Calculated properties

PdSe (P4_2/mmc) by PBEsol => θD from the mean sound velocity 150.0 K
Na3LiI4 (Pm-3m) by PBEsol => θD from the mean sound velocity 169.0 K
BeZnS2 (P-4m2) by SCAN => θD from the mean sound velocity 493.5 K
Al3PAsSb (Imm2) by PET-OMAD-S (machine-learned potential) => θD from the mean sound velocity 348.9 K
WVC2 (R3m) by PBEsol => θD from the mean sound velocity 366.4 K
Zn3CdO4 (Pm-3m) by PET-OMAD-S (machine-learned potential) => θD from the mean sound velocity 450.3 K
fergusonite LaNbO4, pressure: 4 GPa by PBEsol => θD from the mean sound velocity 447.3 K
ZnSe (Cmc2_1) by PBEsol => θD from the mean sound velocity 271.2 K; vs observed: ZnSe (cubic, F-43m): Debye temperature 273 K (300 K)
InPS4 (I-4) by PBEsol => θD from the mean sound velocity 228.9 K
In2GaP2As (I-4m2) by PBEsol => θD from the mean sound velocity 301.5 K
Li4H3I (Pm-3m) by LDA => θD from the mean sound velocity 411.6 K
Li3As (P6_3/mmc) by PBEsol => θD from the mean sound velocity 460.5 K